First-principles data

Crystal; Symmetry; Case; Functional; Remark; Result
amorphous In-Zn oxide (In:Zn = 5:1); -; "In atom (neighbours O at 2.10, 2.18, 2.23, 2.27 and 2.37 Å; H at 1.74 Å; nearest metal Zn at 3.14 Å; 1.74 Å from the defect) at interstitial H (charge -1; as H on metal; nearest metals In at 1.7 Å, In at 1.8 Å, In at 2.7 Å, Zn at 3.4 Å and Zn at 3.6 Å)"; LAK on r2SCAN geometries; "such values missed their lab check, which had only other elements; a learned potential made the glass; usually not the lowest form at this charge"; "¹¹⁵In NQCC (C_Q) -317 MHz; EFG tensor asymmetry 0.62"
clean InP(110) surface; -; "O atom (bonded to Ru, and to P of the surface; one of 2 alike) of intact adsorbed RuO4, adsorbate coverage of 0.68 per nm²"; PBEsol ΔSCF on r2SCAN+rVV10 geometries; "its lab check passed, but had no case like this; partly dissociated, with a bond stretched by over 18%; at best metastable, as a reacted form is lower"; O 1s binding energy (referenced to the vacuum level of the adsorbate-free surface, calibrated to one measured line) 535.17 eV
zinc-blende GaAs; F-43m; Pd on Ga's site, net spin 2 μB at charge -1 and 1 μB at charge -2; DD-r2SCAN; "the spin is unsure; such values missed their lab check"; "reorganisation energy λ for q = -1, starting at the q = -2 equilibrium geometry 0.15 eV; Huang–Rhys S of the final charge state -1 after a vertical transition at the geometry of charge state -2 12; ħΩ (charge -1, -1/-2 configuration coordinate) 12 meV; reorganisation energy λ for q = -2, starting at the q = -1 equilibrium geometry 0.14 eV; Huang–Rhys S of the final charge state -2 after a vertical transition at the geometry of charge state -1 11; ħΩ (charge -2, -1/-2 configuration coordinate) 11 meV"
Al2SbAs; P-4m2, tetragonal; Sr_Al, ordered alloy, elemental reference states for all atomic chemical potentials; rev-vdW-DF2 with HSE06 band edges; "not converged with the cell's size; not checked against measurements"; "defect formation energy at mid-gap 0.83 eV; defect charge state q (EF at midgap) -1 e"